Calculated properties

Compound; Space group; Case; Functional; Remark; Result
reaction Rh(EtCp)(cod)* → Rh(cyclo[C(CHCH3)CHCHCHCH])(cod)* + H* on Rh(100); -; cod: 1,5-cyclooctadiene; harmonic transition-state theory on r2SCAN+rVV10//rev-vdW-DF2; "the same calculation in rev-vdW-DF2 missed its lab check on barriers; an adsorbed state has a lower form, perhaps behind a barrier"; "log10 k_fwd (s⁻¹) at 200 °C 11.9; log10 k_fwd (s⁻¹) at 300 °C 12.1; log10 k_fwd (s⁻¹) at 400 °C 12.2"
reactant complex of the gas-phase abstraction Cu(iPr-amd) + NH2 → Cu(CH3CH(CH2)NC(CH3)NCH(CH3)CH3) + NH3; -; "doublet; iPr-amd: N,N'-diisopropylacetamidinate"; ωB97X-D3(BJ); -; "relative entropy at 298 K and 1 bar (vs. separated reactants) -144.5 J/(mol K); Cu–N distance for the extra bond between the two reactants 1.79 angstrom; Mayer bond order for the additional inter-reactant Cu-N bond 1.09; sum of Hirshfeld atomic charges Σq over the fragment from reactant 1 0.25 e; total spin population on the atoms of the first reactant 0.69"
amorphous In-Zn oxide (In:Zn = 2:1); -; "O atom (neighbours Zn at 1.98 Å (which has 4 O), Zn at 2.00 Å (4 O), Zn at 2.16 Å (4 O), In at 2.20 Å (5 O); 1.61 Å from the defect) at an O vacancy (charge +2; the missing O was bonded to 1 In and 3 Zn; nearest metals Zn at 1.8 Å, Zn at 2.0 Å, In at 2.7 Å, Zn at 2.7 Å and In at 3.3 Å)"; LAK ΔSCF on r2SCAN geometries; "not checked against measurements; a learned potential made the glass; without the cell's charged background, about 0.2 eV higher per unit of positive charge"; O 1s binding energy relative to the average for oxygen in the defect-free film 0.75 eV
an O vacancy in amorphous Ga-Zn oxide (Ga:Zn = 1:1); -; 162-atom sample no. 4; HSE06 (relaxed in HSE06) + transition-state theory with r2SCAN prefactors; "a learned potential made the glass; not checked against measurements; corrected for the glass's own relaxation"; Arrhenius pre-exponential of the diffusivity as log10(D_0 in cm²/s), q = +2, T = 100–400 °C -1.6
SiHCl3 adsorbed on Si-terminated IrSi(011) (axes b < a < c) precovered with 2.5 CH2CHCH2 per nm²; -; cell cross-section 1.57 nm^2; rev-vdW-DF2; -; "Bader net charge Q_ads -0.02 e; adsorbate-induced work function change 0.20 eV; highest harmonic vibrational frequency of the adsorbate 2184 cm^-1"
clean (0001) face of Al2O3 in the alpha phase; -; C atom (bonded to O and S, and to O of the surface) of intact adsorbed COS, coverage 0.73 × 10¹⁴ cm⁻²; r2SCAN ΔSCF on r2SCAN+rVV10 geometries; "not checked against measurements; less sure, as electrons probably drifted into a level that the hole pulls down"; "C 1s binding energy shift relative to C bonded to O and S in gas-phase COS -0.85 eV; final-state screening contribution to the C 1s XPS shift with respect to C bonded to O and S in gas-phase COS -1.83 eV"
V/Pd(111) (single adatom); -; -; PBEsol; "the same calculation in r2SCAN+rVV10 missed its lab check on barriers; functionals disagree on its spin"; E_a for hopping along the fast-diffusion direction 0.202 eV
RP-phase Sr4Ti3O10 with 1 Pb_Sr per 2 f.u.; -; no residual stress, S.G. P1, a ≤ b in the ideal RP frame; r2SCAN+rVV10; "this method missed its lab check; the cell is polar, so this may be a frozen ferroelectric's response"; "frequency of the soft mode polarized along a 73 cm^-1; soft-mode frequency along the b axis 64 cm^-1; ω_soft (E ∥ c) 89 cm^-1; Δε_soft/ε_ion along a 0.27; relative weight of the soft mode in the phonon part of the permittivity (E ∥ b) 0.17; proportion of the ionic dielectric response along c arising from the soft phonon 0.12"
ordered Hf0.5Zr0.5O2; Pc; Al–Y complex (AlHf–YZr), polar orthorhombic phase, Hf and Zr in alternate (001) planes, charge -1, spin 1/2, about C1 symmetry, nucleus: O with 1 Al at 1.93 Å, 1 Hf at 2.37 Å and 1 Y at 2.45 Å, with the most spin; HSE06; this charge is never the stable one; "isotropic hyperfine parameter a for ¹⁷O -49.0 MHz; anisotropic ¹⁷O hyperfine coupling constant b (A∥ = a + 2b) -123 MHz; ¹⁷O quadrupole coupling constant -13.4 MHz; η_Q 0.31; integrated spin magnetization in the atom's Voronoi volume 0.811 electrons; s contribution to the site's PAW-sphere spin magnetisation 0.012 electrons"
diffusion of the interstitial F in bulk fluorite CoSi2; -; -; PBEsol; "not checked against measurements; some host atoms leave their sites in the lowest form"; barrier to migration 1.47 eV
α-cristobalite SiO2(101) surface with 4.9 single silanol groups per nm²; -; "band of the antisymmetric C-H stretch of CH3 bonded to N (the higher in wavenumber of 2 such; 5 modes per cell) at the reacting site after the step O-H* + Mo(NMe2)4 → O-Mo(NMe2)3* + HNMe2, supercell cross-section 1.6 nm²"; PBEsol; the product may have lower forms; average interatomic distance in the bonds that stretch 1.102 angstrom
gaseous GaO; -; name: gallium monoxide; G0W0@ωB97X-D3(BJ)//ωB97X-D3(BJ); not checked against measurements; "binding energy of the occupied level numbered 1 from the HOMO, degenerate sets counted once 10.4 eV; binding energy of the occupied level numbered 2 from the HOMO, degenerate sets counted once 10.6 eV; binding energy of the occupied level numbered 3 from the HOMO, degenerate sets counted once 10.9 eV; binding energy of the occupied level numbered 4 from the HOMO, degenerate sets counted once 12.3 eV; binding energy of the occupied level numbered 5 from the HOMO, degenerate sets counted once 14.1 eV; binding energy of the occupied level numbered 6 from the HOMO, degenerate sets counted once 25.6 eV"
monoclinic InGaZnO4; P2/m; Li–N complex (LiZn–NO), cations ordered, O site, first shell of 2 Ga + 2 Zn with mean distance 2.03 Å, m_tot = 1 μB at q = +3 and 2 μB at q = +2, metastable (not lowest-energy) state at q = +3; HSE06; "it has rearranged away from the named sites; one charge is never the lowest (negative U); one charge would lose its carrier to a band; from an extrapolated curve; such barriers missed their lab check, and real ones can be far lower"; "height of the crossing point above the initial-state minimum in the configuration coordinate diagram, electron capture at q = +3 0.37 eV; Marcus activation energy for electron capture by the defect in charge state +3 0.51 eV; hole capture barrier from Marcus theory (initial charge state +2) 0.39 eV"
solid Cr(C11H10)(CO)3 (C11H10 has SMILES C1=CC2CC1c1ccccc12); -; molecular crystal, space group Pna21, 4 formula units per primitive cell; PBE0-D4//rev-vdW-DF2; the same calculation in rev-vdW-DF2 missed its lab check on differences between like compounds; "magnitude of the static lattice energy (vibrations neglected) 110.3 kJ/mol; ΔH_sub(298 K) 104.2 kJ/mol; D4 vdW part of the vibrationless sublimation energy 99.6 kJ/mol"
amorphous Ta3N5; -; reaction Ta-N + H2 → Ta-H + H-N of one molecule with one Ta-N bond, lowest found in a search over such bonds; r2SCAN on r2SCAN+rVV10 geometries; "barely checked against measurements; a learned potential made the glass; probably about 0.2 eV too low, to judge by coupled cluster on molecules; the search is unsure in glasses with a metal; the attacked bond doesn't fully break"; relative TS energy ΔE_TS (w.r.t. the gas-phase reactant and guest-free glass) 0.84 eV
wurtzite CdS (P6₃mc) with an Ga-for-Cd substitution of 6.25%, 1.2×10²¹ per cm³; -; periodically repeated neutral impurity, at the pure host's r2SCAN+rVV10 lattice constants, SOC not included; LAK on r2SCAN geometries; not checked against measurements; free electrons per dopant 1
a-GaZnO (Ga:Zn = 1:5); -; "H atom (neighbours Ga at 1.61 Å (which has 3 O), Zn at 1.76 Å (3 O); nearest O at 2.78 and 2.82 Å) at an O vacancy holding one H (charge +1; as H on metal; the missing O was bonded to 1 Ga and 3 Zn; nearest metals Ga at 1.8 Å, Zn at 2.1 Å, Zn at 2.6 Å, Zn at 2.8 Å and Ga at 3.2 Å)"; LAK on r2SCAN geometries; "such values missed their lab check, which had only other elements; a learned potential made the glass"; "NQCC C_Q for ²H 0.078 MHz; asymmetry parameter η of the electric field gradient tensor 0.25"
aqueous SiF3-SiH(SiH3)2; -; before any attack on the bond shown by the dash; B3LYP-D4/C-PCM; -; r(Si–Si_leaving) 2.321 angstrom
amorphous Ga-Zn oxide (Ga:Zn = 1:2); -; "Ga atom (bonded to 4 O; 2.45 Å from the defect) at interstitial H (charge -1; as a hydroxyl; nearest metals Ga at 2.5 Å, Zn at 2.6 Å, Ga at 2.7 Å, Zn at 2.7 Å and Zn at 2.7 Å)"; r2SCAN; "such values missed their lab check; a learned potential made the glass; metals trap two of the electrons, and in HSE06 such forms are almost never as stable as charge +1"; "C_Q (e²qQ/h) of ⁷¹Ga 16.2 MHz; asymmetry parameter η of the electric field gradient tensor 0.38"
*SiFI3 → *SiFI2 + *I on Mo5Si3(110) (Si-terminated); -; -; optB88-vdW//rev-vdW-DF2; the same calculation in rev-vdW-DF2 missed its lab check; "activation energy from the adsorbed reactant 0.15 eV; transition-state level on the energy profile, with the gas-phase reactant as zero -0.72 eV"
adsorbate-free Ir(111) surface; -; ordered monolayer of the thiol C11H25NS (R-SH → RS* + ½ H2, R = 11-aminoundecyl), Γ = 4.49 molecules nm⁻², 2/cell; optB88-vdW on rev-vdW-DF2 geometries; "not checked against measurements; a thicker slab probably binds a little more strongly"; reaction energy per molecule relative to the uncoated surface and gas-phase molecules (negative = favorable) -3.03 eV
3C-SiC; F-43m; substitutional Fe impurity at the Si site (FeSi), charge state +2, 2 unpaired electrons, free-carrier scattering neglected, defect concentration 1 × 10²⁰ cm⁻³; r2SCAN + T-matrix and Boltzmann transport; "this method missed its lab check on dopants that give free carriers; the defect's scattering is probably a little low; leaves out scattering by the defect's spin or reorientation"; "mean phonon relaxation rate due to defect scattering at 2 THz 0.18 ns⁻¹; mean phonon relaxation rate due to defect scattering at 3 THz 1.0 ns⁻¹; mean phonon relaxation rate due to defect scattering at 4 THz 4.0 ns⁻¹; mean phonon relaxation rate due to defect scattering at 6 THz 76 ns⁻¹; mean phonon relaxation rate due to defect scattering at 8 THz 130 ns⁻¹; mean phonon relaxation rate due to defect scattering at 12 THz 88 ns⁻¹"
wurtzite AlN with O on 6.25% of the anion sites and compensating vacancies on 2.08% of the cation sites; -; (0001) film at +2% biaxial strain, Al47N45O3 cell, lowest unconstrained path found for polarization reversal in 48 formula units; PBEsol; not checked against measurements; polarisation switching barrier 72.3 meV per formula unit
otherwise hydrogen-terminated diamond(111); -; reaction PH3(g) → PH2* + H* (dissociative adsorption) at two neighbouring top atoms (bare C and bare C), periodic surface cell, 0.88 nm²; transition-state theory on HSE06-D3(BJ)//r2SCAN+rVV10; "r2SCAN+rVV10 missed its lab check on barriers; a spin crossing wasn't calculated; a structure isn't fully relaxed; its electronic state is in doubt"; "log10 of the number of barrier crossings per second per free site from the gas at 1 Torr, 700 °C 4.4; log10 of the number of barrier crossings per second per free site from the gas at 1 Torr, 900 °C 4.3; log10 of the number of barrier crossings per second per free site from the gas at 1 Torr, 1100 °C 4.3"